CaRu6P4 (P-6m2)
functional: HSE12
N(E) within ~0.4 eV of E_F: 0.305 states/eV per atom

AuCu3 (No. 139), cadmium at the copper position (CdCu) (site 1 of 2), 1-in-24 replacement
functional: r2SCAN+SOC
N(E) within ~0.4 eV of E_F: 0.287 states/eV per atom

MgAu6Zn5 (No. 12), neutral interstitial nitrogen (N_i), 24-atom supercell
functional: SCAN+rVV10
N(E) within ~0.4 eV of E_F: 0.237 states/eV per atom

Sr3MgAl8 (R3m), Sn substituting for Al (site 2 of 4), 1 in 32
functional: r2SCAN
remark: doubtful
N(E) within ~0.4 eV of E_F: 0.493 states/eV per atom

2H-tantalum(IV) selenide (No. 194), calcium at the tantalum position (CaTa), 1-in-8 replacement
functional: r2SCAN+D3(BJ)
N(E) within ~0.4 eV of E_F: 0.540 states/eV per atom

Sc4InSnC2 (No. 187), niobium at the scandium position (NbSc) (site 1 of 2), 1-in-16 replacement
functional: HSE06
N(E) within ~0.4 eV of E_F: 0.290 states/eV per atom

Sc2HfZn6 (No. 191), neutral vacancy on the zinc sublattice (VZn), 27-atom supercell
functional: vdW-DF3-opt2
N(E) within ~0.4 eV of E_F: 0.722 states/eV per atom

LaYAl2 (No. 225)
functional: HSE06
N(E) within ~0.4 eV of E_F: 0.309 states/eV per atom

Pt3Al (I4/mcm), Ta substituting for Al, 1 in 8
functional: HSE06
N(E) within ~0.4 eV of E_F: 0.406 states/eV per atom

MgSc14Hf (No. 123)
functional: HSE06
N(E) within ~0.4 eV of E_F: 1.204 states/eV per atom

diplatinum silicide (Pt2Si) (No. 189)
functional: r2SCAN
remark: doubtful
N(E) within ~0.4 eV of E_F: 0.221 states/eV per atom

Ti4CuBi2 (I4/mcm)
functional: HISS
N(E) within ~0.4 eV of E_F: 0.752 states/eV per atom

Nb4N5 (I4/m), O substituting for N (5-fold site), 1 in 20
functional: WC
N(E) within ~0.4 eV of E_F: 0.261 states/eV per atom

NbAu2 (P6/mmm), Mn substituting for Nb, 1 in 9
functional: r2SCAN
N(E) within ~0.4 eV of E_F: 0.363 states/eV per atom
spin polarization P close to the Fermi level: 7.96 %
largest local magnetic moment (spin contribution): 4.336 μ_B

SrCa2Zn2 (No. 12), barium at the strontium position (BaSr), 1-in-5 replacement
functional: SOGGA
N(E) within ~0.4 eV of E_F: 0.869 states/eV per atom

MAX-phase Ti2GaC, cobalt at the gallium position (CoGa), 1-in-8 replacement
functional: PBEsol
N(E) within ~0.4 eV of E_F: 0.537 states/eV per atom
spin polarization P close to the Fermi level: -5.88 %
net magnetic moment of the simulation cell (spin only): 0.466 μ_B
largest local magnetic moment (spin contribution): 0.904 μ_B

Ti2Ir2In (P4/mbm)
functional: HSEsol
N(E) within ~0.4 eV of E_F: 0.495 states/eV per atom

SrMg2Zn9 (C2/m)
functional: GAM
N(E) within ~0.4 eV of E_F: 0.291 states/eV per atom

ZrNb5Mo10 (No. 121), near configuration
functional: HSE06
N(E) within ~0.4 eV of E_F: 0.530 states/eV per atom

Nb6C3N (No. 146), boron at the carbon position (BC) (site 1 of 3), 1-in-12 replacement
functional: PBEsol
N(E) within ~0.4 eV of E_F: 0.443 states/eV per atom

La2YSn (No. 123), neutral yttrium on the tin site (YSn), 32-atom supercell
functional: HISS
N(E) within ~0.4 eV of E_F: 0.936 states/eV per atom

Hf2TiInC (P4/mmm), neutral Ti-on-In antisite, 30-atom cell
functional: r2SCAN
N(E) within ~0.4 eV of E_F: 0.637 states/eV per atom

CaMg6Cu6 (No. 12)
functional: SG4
N(E) within ~0.4 eV of E_F: 0.413 states/eV per atom

Ti2WTa2C5 (No. 160), neutral titanium on the tungsten site (TiW), 40-atom supercell
functional: r2SCAN+rVV10+SOC
N(E) within ~0.4 eV of E_F: 0.258 states/eV per atom